Calculations on BaNiO3-type BaTiS3 with DFT-r2SCAN yield an absorption length at 30.4 nm (TDDFT) of 45.1 nm, an absorption length at 58.4 nm (TDDFT) of 7.0 nm, a 30.4 nm reflectivity calculated with time-dependent DFT of 0.24 %, a 58.4 nm reflectivity calculated with time-dependent DFT of 22.0 % and an absorption length ratio L_abs(30.4 nm)/L_abs(58.4 nm) of 6.4.
Calculations on CsSb2I5Cl2 [Fmm2] with r²SCAN+rVV10 yield an atomic volume of 41.1 Å³ per atom.